{"compound": "Si2N2O", "space_group": "Cmc21", "system": "Al on Si's site next to F on O's site, charge -1, spin 1/2, about C1 symmetry, nucleus: O with 2 Si at 1.62 to 1.63 Å, 3.9 Å from the atom with the most spin", "method": "r2SCAN on HSE06 geometries", "remark": "this charge is never the stable one; in a test radical the isotropic part was over 25% off the all-electron value", "isotropic hyperfine parameter a for ¹⁷O [MHz]": -10.3, "electron–nuclear dipolar coupling constant T for ¹⁷O (A∥ = A_iso + 2T) [MHz]": -0.68}
{"compound": "MoO2Br2 adsorbed on Si-terminated Mo3Si(110) precovered with 7.4 Cl per nm²", "system": "slab area 1.35 × 10⁻¹⁴ cm² per cell", "method": "rev-vdW-DF2", "remark": "this method missed its lab check on clean surfaces; the layer rearranges into a higher form than its reference, and a lower one may exist", "adsorption energy E_ads (negative = bound) [eV]": -1.29}